YAuAs2 (P4/nmm) by r²SCAN+rVV10 -> ρ 8.98 g cm⁻³, cohesive energy 4.41 eV/atom, density of states at the Fermi energy 0.216 per eV per atom
YbCoH3 (Pm-3m) by r²SCAN -> ρ 9.05 g cm⁻³, signed distance to the hull of all other phases (positive above) 2 meV/atom, cohesive energy 3.28 eV/atom
Na2SiP2 (Ibam) by r²SCAN -> ρ 2.08 g cm⁻³, signed distance to the hull of all other phases (positive above) -49 meV/atom, cohesive energy 3.24 eV/atom
LuYSnC (P63mc) by r²SCAN -> ρ 7.62 g cm⁻³, signed distance to the hull of all other phases (positive above) 42 meV/atom, cohesive energy 5.52 eV/atom, density of states at the Fermi energy 0.29 per eV per atom
YZn5 (P6/mmm) by r²SCAN+rVV10 -> ρ 7.05 g cm⁻³, signed distance to the hull of all other phases (positive above) -5 meV/atom, cohesive energy 2.47 eV/atom, density of states at the Fermi energy 0.29 per eV per atom
LiPdBi (F-43m) by r²SCAN -> ρ 8.45 g cm⁻³, signed distance to the hull of all other phases (positive above) 49 meV/atom, cohesive energy 3.07 eV/atom, density of states at the Fermi energy 0.46 per eV per atom
Ir2GaGe3 (P-4m2) by r²SCAN -> ρ 10.83 g cm⁻³, cohesive energy 5.04 eV/atom, density of states at the Fermi energy 0.49 per eV per atom
Sr2SnB6S12 (Cc) by r²SCAN -> ρ 2.60 g cm⁻³, cohesive energy 4.66 eV/atom